formula, space group, case, theory, remark, result
SnCaF6(001), "Fm-3m, #225", film thickness 8.4 Å, LDA, -, calculated minimum direct band gap 5.179 eV
Ni2ScP2, "P-3m1, #164", "Zr substituting for Sc (Zr(Sc)), substituted fraction x = 1/6", optPBE-vdW, -, DOS within ~0.4 eV of E_F 0.705 states/eV per atom
LaRuSi2, P21/m, "Pt substituting for Ru, 1 in 8", PBEsol, -, substitution energy -0.60 eV
Zr2Hf3Ge3, "P63/mcm, #193", "As substituting for Ge (As(Ge)), substituted fraction x = 1/12", rev-vdW-DF2, doubtful: it includes the strain energy of another functional's geometry, substitution energy -0.43 eV
GaMn6Ge, "P-6m2, #187", "Ni substituting for Mn (Ni(Mn)) (site 2 of 2), substituted fraction x = 1/18", PBEsol, "doubtful: the cells may be in different spin or electronic states, so their differences needn't come from the stated change", substitution energy -0.69 eV
RhSrBaGe, "R3m, #160", "neutral Ba-site vacancy (V(Ba)), 28-atom supercell, elemental reference states", r2SCAN+SOC, doubtful: it includes the strain energy of another functional's geometry, E_form 2.03 eV
Cd5Se4Te, "I-4, #82", "neutral Te interstitial (Te(i)), 30-atom supercell, elemental reference states", LDA, doubtful: it includes the strain energy of another functional's geometry, E_form 1.55 eV
Al5Rh, "I4/mcm, #140", "neutral Al-site vacancy (V(Al)) (9-fold site), 48-atom simulation cell, Al-rich chemical potentials", optB88-vdW, doubtful: it includes the strain energy of another functional's geometry, E_form 1.31 eV
InSiS3, P-31m, "Al substituting for Si, 1 in 6", rSCAN, doubtful: it includes the strain energy of another functional's geometry, substitution energy 0.18 eV
Al3FeZr3Si2, "P31m, #157", "neutral Fe-on-Si antisite (Fe(Si)), simulation box of 27 atoms", PBEsol, -, DOS within ~0.4 eV of E_F 0.508 states/eV per atom
CdSr2TeO6(010), "C2/m, #12", film thickness 5.7 Å, r2SCAN, -, CBM depth below vacuum 4.29 eV
Zn4KP3(11-20), "R-3m, #166", film thickness 10.0 Å, sX-LDA, -, ionization potential 4.67 eV